## gaseous BMe3(OH2)
PBE0-D3(BJ) results
B-C distance (centre to ligand): 1.601 Å
B-O distance (centre to ligand): 1.843 Å
intrinsic atomic orbital charge on the central B: 0.31 e
Bader charge on the central B: 2.00 e

## loss of neutral OH from RhF(OH)⁻ to form RhF⁻ in the gas phase
ωB97M-V//ωB97X-D3(BJ) results
remark: not checked against measurements; a ground state's spin is unsure
dissociation energy at 0 K: 4.41 eV

## monoclinic ZrO2 (P21/c), Ti on Zr's site, in its lowest form at each charge
HSE06 hybrid DFT results
remark: the supercell may bias an open shell's anisotropy; not checked against measurements
change in formation energy at a hydrostatic volume change of -1.5% (charge -1, Fermi level at the valence band top): -32 meV
change in formation energy at a hydrostatic volume change of +1.5% (charge -1, Fermi level at the valence band top): 50 meV
change in formation energy at -2% biaxial strain in the (001) plane (charge -1, Fermi level at the valence band top): 0 meV
change in formation energy at +2% biaxial strain in the (001) plane (charge -1, Fermi level at the valence band top): 15 meV
change in formation energy at -1% strain under uniaxial stress along [100] (charge -1, Fermi level at the valence band top): 20 meV
change in formation energy at +1% strain under uniaxial stress along [100] (charge -1, Fermi level at the valence band top): -25 meV

## layer of adsorbed CHC on Si-terminated hexagonal MoSi2(10-11), 1.07 nm² surface supercell
optB88-vdW//rev-vdW-DF2 results
remark: not checked against measurements; lies above a mixture of thinner and denser layers in rev-vdW-DF2
mean formation energy per adsorbate (5.6 per nm², against CH4(g) and H2(g)): 2.92 eV